orthorhombic AcI$_{2}$Br in Cmcm by r2SCAN+rVV10 → average net Bader charge per Ac atom 2.08 e, average net Bader charge per I atom -0.68 e, average net Bader charge per Br atom -0.73 e
monoclinic MgGa$_{2}$As$_{2}$ in P2/m by DFT-r2SCAN → average net Bader charge per Mg atom 1.64 e, average net Bader charge per Ga atom 0.54 e, average net Bader charge per As atom -1.35 e
tetragonal Ca$_{2}$MgAg$_{5}$ in I4/mmm by DFT-r2SCAN → average net Bader charge per Ca atom 1.34 e, average net Bader charge per Mg atom 1.49 e, average net Bader charge per Ag atom -0.83 e
VMnRh6 in P4/mmm by DFT-r2SCAN → average net Bader charge per V atom 1.31 e, average net Bader charge per Mn atom 0.90 e, average net Bader charge per Rh atom -0.37 e
Cs5SbSe4Cl2 in Amm2 by r2SCAN+rVV10 → average net Bader charge per Cs atom 0.82 e, average net Bader charge per Sb atom 1.25 e, average net Bader charge per Se atom -0.91 e, average net Bader charge per Cl atom -0.86 e
hexagonal Ti$_{2}$Ni$_{12}$P$_{7}$ in P-6 by DFT-r2SCAN → average net Bader charge per Ti atom 1.50 e, average net Bader charge per Ni atom 0.12 e, average net Bader charge per P atom -0.64 e
Ce2TaS6 in P21/c by DFT-r2SCAN → average net Bader charge per Ce atom 1.97 e, average net Bader charge per Ta atom 2.20 e, average net Bader charge per S atom -1.02 e
orthorhombic Au$_{5}$ZnIn in Cmcm by DFT-r2SCAN → average net Bader charge per Au atom -0.31 e, average net Bader charge per Zn atom 0.66 e, average net Bader charge per In atom 0.90 e
cubic ScCoCuIn in F-43m by DFT-r2SCAN → average net Bader charge per Sc atom 1.48 e, average net Bader charge per Co atom -0.61 e, average net Bader charge per Cu atom -0.69 e, average net Bader charge per In atom -0.19 e
orthorhombic RbHgICl$_{2}$ in Pmmn by r2SCAN+rVV10 → average net Bader charge per Rb atom 0.86 e, average net Bader charge per Hg atom 0.69 e, average net Bader charge per I atom -0.31 e, average net Bader charge per Cl atom -0.62 e
NaPtRhO4 in Imma by DFT-r2SCAN → average net Bader charge per Na atom 0.88 e, average net Bader charge per Pt atom 1.54 e, average net Bader charge per Rh atom 1.36 e, average net Bader charge per O atom -0.95 e
tetragonal Mg$_{5}$Sn$_{4}$Bi in P4/mmm by DFT-r2SCAN → average net Bader charge per Mg atom 1.46 e, average net Bader charge per Sn atom -1.51 e, average net Bader charge per Bi atom -1.27 e
AgGeS2 in Pmn21 by DFT-r2SCAN → average net Bader charge per Ag atom 0.45 e, average net Bader charge per Ge atom 1.08 e, average net Bader charge per S atom -0.76 e
Hf6IrTe2 in P-62m by DFT-r2SCAN → average net Bader charge per Hf atom 1.03 e, average net Bader charge per Ir atom -2.72 e, average net Bader charge per Te atom -1.73 e
orthorhombic ScCu$_{2}$Zn$_{10}$ in Fmmm by DFT-r2SCAN → average net Bader charge per Sc atom 1.55 e, average net Bader charge per Cu atom -0.29 e, average net Bader charge per Zn atom -0.10 e
hexagonal U$_{2}$Al$_{3}$C$_{4}$ in P6$_{3}$/mmc by DFT-r2SCAN → average net Bader charge per U atom 1.67 e, average net Bader charge per Al atom 2.33 e, average net Bader charge per C atom -2.58 e
rhombohedral RbCu$_{2}$SbBr$_{6}$ in R-3 by r2SCAN+rVV10 → average net Bader charge per Rb atom 0.86 e, average net Bader charge per Cu atom 0.55 e, average net Bader charge per Sb atom 1.40 e, average net Bader charge per Br atom -0.56 e
orthorhombic Ca$_{3}$Ga$_{4}$Al$_{4}$ in Immm by DFT-r2SCAN → average net Bader charge per Ca atom 1.33 e, average net Bader charge per Ga atom -1.62 e, average net Bader charge per Al atom 0.62 e
tetragonal Ba$_{4}$Mg$_{3}$Ag in P4/mmm by DFT-r2SCAN → average net Bader charge per Ba atom 0.96 e, average net Bader charge per Mg atom -0.87 e, average net Bader charge per Ag atom -1.24 e
tetragonal YTa$_{2}$Al$_{4}$ in I4/mmm by DFT-r2SCAN → average net Bader charge per Y atom 1.57 e, average net Bader charge per Ta atom -0.21 e, average net Bader charge per Al atom -0.29 e
orthorhombic BaZn$_{2}$(BO$_{3}$)$_{2}$ in P2$_{1}$2$_{1}$2$_{1}$ by DFT-r2SCAN → average net Bader charge per Ba atom 1.68 e, average net Bader charge per Zn atom 1.34 e, average net Bader charge per B atom 2.41 e, average net Bader charge per O atom -1.53 e
orthorhombic AgZn$_{2}$Al in Pmmm by DFT-r2SCAN → average net Bader charge per Ag atom -0.56 e, average net Bader charge per Zn atom -0.15 e, average net Bader charge per Al atom 0.85 e
Mg14NiCoO16 in Pmmm by r2SCAN+U → average net Bader charge per Mg atom 1.74 e, average net Bader charge per Ni atom 1.24 e, average net Bader charge per Co atom 1.32 e, average net Bader charge per O atom -1.69 e
tetragonal MgRuGa in I4mm by DFT-r2SCAN → average net Bader charge per Mg atom 1.58 e, average net Bader charge per Ru atom -1.45 e, average net Bader charge per Ga atom -0.13 e
monoclinic Zr$_{2}$NiGa$_{3}$ in Cm by DFT-r2SCAN → average net Bader charge per Zr atom 1.43 e, average net Bader charge per Ni atom -0.87 e, average net Bader charge per Ga atom -0.66 e
Ca5GeSe6 in C2/m by r2SCAN+rVV10 → average net Bader charge per Ca atom 1.49 e, average net Bader charge per Ge atom 0.80 e, average net Bader charge per Se atom -1.38 e
SnTe2 in P63mc by r2SCAN+rVV10 → average net Bader charge per Sn atom 0.84 e, average net Bader charge per Te atom -0.42 e
cubic Ca$_{6}$PdO$_{8}$ in Fm-3m by DFT-r2SCAN → average net Bader charge per Ca atom 1.54 e, average net Bader charge per Pd atom 1.35 e, average net Bader charge per O atom -1.33 e
rhombohedral MnRh$_{4}$Ge$_{2}$ in R-3m by DFT-r2SCAN → average net Bader charge per Mn atom 0.90 e, average net Bader charge per Rh atom -0.44 e, average net Bader charge per Ge atom 0.42 e
cubic FeCo$_{3}$ in Pm-3m by DFT-r2SCAN → average net Bader charge per Fe atom 0.28 e, average net Bader charge per Co atom -0.09 e
hexagonal NdAgPb in P6$_{3}$mc by DFT-r2SCAN → average net Bader charge per Nd atom 1.48 e, average net Bader charge per Ag atom -0.63 e, average net Bader charge per Pb atom -0.85 e
monoclinic Rb$_{4}$AuBr$_{7}$ in C2/m by r2SCAN+rVV10 → average net Bader charge per Rb atom 0.85 e, average net Bader charge per Au atom 0.35 e, average net Bader charge per Br atom -0.54 e